Calculated properties

ferroelectric orthorhombic hafnia, vacancy on the O sublattice, O site, CN = 4 (Hf), d$_{avg}$ = 2.18 Å, M = 0 μB (q = +2), 1 μB (q = +1), metastable at q = +1
functional: HISS
remark: from an extrapolated curve; such barriers missed their lab check, and real ones can be far lower
classical barrier to electron trapping by the defect in charge state +2, from configuration-coordinate curves: 0.17 eV

α-quartz silica, N-for-O substitution, net spin moment: 1 μB for charge 0, 0 μB for charge -1
functional: DFT (r2SCAN)
remark: from an extrapolated curve; such barriers missed their lab check, and real ones can be far lower
classical barrier for hole capture at charge state -1 (configuration-coordinate diagram): 0.72 eV